DFT results

[PET-MAD-S 1.6 (machine-learned potential)] perovskite LaTiO3 [Pnma], point defect Ag_Ti, substituted fraction x = 1/8: ΔE_sub = 4.16 eV
[HSE06 hybrid DFT] tetragonal Ti2PtNiCu2Al2 [P-4m2], point defect W_Ti, substituted fraction x = 1/8 (remark: doubtful: it includes the strain energy of another functional's geometry): ΔE_sub = 2.14 eV
[DFT (PBEsol)] La8Ge3Se5 [R-3m], S substituting for Se (site 1 of 3), 1 in 10: ΔE_sub = -0.31 eV
[r²SCAN+SOC] tetragonal Sr2Pd3AuGa4 [P-4m2], point defect Li_Ga (site 1 of 3), substituted fraction x = 1/16 (remark: doubtful: it includes the strain energy of another functional's geometry): ΔE_sub = 0.32 eV